AlPO₄ in P4̄2₁m by PBEsol -> ρ 4.140 g/cc, average nearest-neighbor distance 1.727 Å, unit cell dimension a 4.353 Å, lattice parameter c 5.163 Å, average nearest-neighbor distance at the 6-coordinate P site 1.744 Å; vs measured: AlPO4 (phase not stated): density = 2.59 g/cm³ (288 to 298 K)
CuIrTi₂ in P4/mmm by PBEsol -> ρ 10.25 g/cc, average nearest-neighbor distance 2.637 Å, unit cell dimension a 2.987 Å, lattice parameter c 6.385 Å, average nearest-neighbor distance at the 8-coordinate Ir site 2.670 Å
Pb₆O in P3̄1c by PBEsol -> ρ 11.33 g/cc, average nearest-neighbor distance 2.531 Å, unit cell dimension a 6.076 Å, lattice parameter c 11.54 Å, average distance from the Pb site to its first coordination shell 2.531 Å
Ga₄Sb₃Bi in P4̄3m, ε_biax = +0.8% in the (001) plane by PBE -> ρ 5.691 g/cc, average nearest-neighbor distance 2.717 Å, shortest bond length from Ga to its first coordination sphere 2.710 Å, longest Ga bond length in the first coordination shell 2.764 Å, strain component in the direction normal to (001) -0.718 %
SnBaP₂O₈ in P3̄m1 by PBEsol -> ρ 4.183 g/cc, average nearest-neighbor distance 1.689 Å, unit cell dimension a 5.201 Å, lattice parameter c 7.558 Å, average nearest-neighbor distance at the 6-coordinate Sn site 2.023 Å; vs measured: SnBaP2O8 (C2/m): density = 4.369 g/cm³ (single crystal, 298 K, X-ray density, single-crystal X-ray diffraction)
VMoC in P3m1 by PBE -> ρ 7.470 g/cc, average nearest-neighbor distance 2.059 Å, unit cell dimension a 2.985 Å, lattice parameter c 4.578 Å, average nearest-neighbor distance at the 3-coordinate Mo site 2.109 Å
ReGa3 in P42/mnm by PBEsol -> ρ 8.959 g/cc, average nearest-neighbor distance 2.495 Å, unit cell dimension a 6.467 Å, lattice parameter c 7.009 Å, average nearest-neighbor distance at the 8-coordinate Re site 2.562 Å
YInB2N4 in Cm by PBE -> ρ 4.548 g/cc, average nearest-neighbor distance 1.685 Å, unit cell dimension a 12.49 Å, lattice constant b 2.880 Å, lattice parameter c 6.497 Å, cell angle beta (conventional cell) 118.4 degrees
Al₂BiYO₆ in P3̄m1 by r2SCAN -> ρ 6.063 g/cc, average nearest-neighbor distance 1.944 Å, unit cell dimension a 3.472 Å, lattice parameter c 11.75 Å, average nearest-neighbor distance at the 6-coordinate Y site 2.255 Å
CoRh in Fd3̄m by LDA -> ρ 11.29 g/cc, average nearest-neighbor distance 2.562 Å, unit cell dimension a 7.248 Å
AsNbO4 in Cmmm by PBEsol -> ρ 5.408 g/cc, average nearest-neighbor distance 1.999 Å, unit cell dimension a 6.708 Å, lattice constant b 6.846 Å, lattice parameter c 3.100 Å, average nearest-neighbor distance at the 6-coordinate As site 2.101 Å
PtGa2 in P4/mmm by PBE -> ρ 10.50 g/cc, average nearest-neighbor distance 2.551 Å, unit cell dimension a 3.076 Å, lattice parameter c 5.593 Å, average nearest-neighbor distance at the 12-coordinate Pt site 2.806 Å
wurtzite GeC in P63mc, started as wurtzite by PBE+D3(BJ) -> ρ 5.881 g/cc, average nearest-neighbor distance 1.977 Å, unit cell dimension a 3.225 Å, lattice parameter c 5.307 Å, shortest Ge nearest-neighbor distance 1.977 Å
K2PtCl6-type TiRb₂Cl₆ by PBEsol -> ρ 2.963 g/cc, average nearest-neighbor distance 2.595 Å, unit cell dimension a 9.889 Å, average nearest-neighbor distance at the 12-coordinate Rb site 3.499 Å; vs measured: density = 2.92 g/cm³ (298 K), a = 9.94 Å (K2PtCl6 type (J1_1))
ordered ZrS₀.₅SeTe₀.₅ in P3m1 by PBE+D3(BJ) -> ρ 5.590 g/cc, average nearest-neighbor distance 2.689 Å, unit cell dimension a 3.667 Å, lattice parameter c 12.76 Å, average nearest-neighbor distance at the 6-coordinate Zr site 2.724 Å
SnWSi in Cm by r2SCAN -> ρ 11.07 g/cc, average nearest-neighbor distance 2.663 Å, unit cell dimension a 9.164 Å, lattice constant b 3.393 Å, lattice parameter c 13.39 Å, cell angle beta (conventional cell) 107.7 degrees
NbLi₂AsO₆ in R3 by PBEsol -> ρ 4.483 g/cc, average nearest-neighbor distance 1.905 Å, unit cell dimension a 5.050 Å, lattice parameter c 13.97 Å, average nearest-neighbor distance at the 6-coordinate As site 1.863 Å
Ru₆MoCr in Pmm2 by PBE -> ρ 11.35 g/cc, average nearest-neighbor distance 2.650 Å, unit cell dimension a 4.296 Å, lattice constant b 5.450 Å, lattice parameter c 4.713 Å, average nearest-neighbor distance at the 12-coordinate Ru site 2.693 Å
AlCNi₃ in Pm3̄m by PBE -> ρ 6.650 g/cc, average nearest-neighbor distance 2.043 Å, unit cell dimension a 3.773 Å, average nearest-neighbor distance at the 12-coordinate Al site 2.668 Å
Pb5C4Ge in Imm2 by r2SCAN -> ρ 9.159 g/cc, average nearest-neighbor distance 2.353 Å, unit cell dimension a 3.830 Å, lattice constant b 19.65 Å, lattice parameter c 5.574 Å, average distance from the Pb site to its first coordination shell 2.331 Å
InSmSr₂ in Fm3̄m by PBE -> ρ 4.791 g/cc, average nearest-neighbor distance 3.673 Å, unit cell dimension a 8.484 Å, average nearest-neighbor distance at the 8-coordinate Sm site 3.673 Å
PbNbBa₂O₆ in Amm2 by r2SCAN -> ρ 6.838 g/cc, average nearest-neighbor distance 2.137 Å, unit cell dimension a 8.431 Å, lattice constant b 6.165 Å, lattice parameter c 6.268 Å, average nearest-neighbor distance at the 4-coordinate Nb site 1.885 Å
TaAlLa₂O₇ in Cmmm by PBE -> ρ 6.155 g/cc, average nearest-neighbor distance 2.127 Å, unit cell dimension a 7.749 Å, lattice constant b 10.97 Å, lattice parameter c 3.795 Å, average nearest-neighbor distance at the 8-coordinate Al site 2.513 Å
ZnIn2HfO6 in R-3 by PBE -> ρ 7.305 g/cc, average nearest-neighbor distance 2.111 Å, unit cell dimension a 5.498 Å, lattice parameter c 14.83 Å, average nearest-neighbor distance at the 6-coordinate Hf site 2.102 Å
RuCo₃GeSi₃ in R3 by PBE -> ρ 7.559 g/cc, average nearest-neighbor distance 2.346 Å, unit cell dimension a 6.422 Å, lattice parameter c 8.023 Å, average nearest-neighbor distance at the 13-coordinate Ru site 2.636 Å
Sn₃ZrTe₈ in R3̄m by PBEsol -> ρ 6.566 g/cc, average nearest-neighbor distance 2.917 Å, unit cell dimension a 8.069 Å, lattice parameter c 19.76 Å, average nearest-neighbor distance at the 3-coordinate Te site 2.957 Å
CuO in P4/nmm by rev-vdW-DF2 -> ρ 5.591 g/cc, average nearest-neighbor distance 1.946 Å, unit cell dimension a 3.839 Å, lattice parameter c 3.206 Å, average nearest-neighbor distance at the 4-coordinate Cu site 1.946 Å; vs measured: CuO (tenorite, C2/c): density = 6.4 g/cm³
Sc₂Si₃N₄O₃ in P4̄2₁m by PBE -> ρ 3.441 g/cc, average nearest-neighbor distance 1.761 Å, unit cell dimension a 7.501 Å, lattice parameter c 4.772 Å, average nearest-neighbor distance at the 9-coordinate Sc site 2.479 Å
Al₈NbTa₂Ti in Imm2 by PBEsol -> ρ 6.304 g/cc, average nearest-neighbor distance 2.706 Å, unit cell dimension a 3.919 Å, lattice constant b 3.936 Å, lattice parameter c 24.54 Å, average nearest-neighbor distance at the 12-coordinate Nb site 2.848 Å
Pb₁₃Si₃ in P3m1 by PBEsol -> ρ 7.959 g/cc, average nearest-neighbor distance 2.846 Å, unit cell dimension a 4.639 Å, lattice parameter c 31.09 Å, average nearest-neighbor distance at the 4-coordinate Pb site 2.927 Å
alpha-Ti in P63/mmc by PBEsol -> ρ 4.752 g/cc, average nearest-neighbor distance 2.841 Å, unit cell dimension a 2.901 Å, lattice parameter c 4.590 Å, average nearest-neighbor distance at the 12-coordinate Ti site 2.871 Å; vs measured: density = 4.54 g/cm³ (α (hcp), 293 K), a = 2.951, c = 4.679 Å
AlBSb₂ in P3m1 by r2SCAN -> ρ 4.929 g/cc, average nearest-neighbor distance 2.414 Å, unit cell dimension a 4.014 Å, lattice parameter c 20.38 Å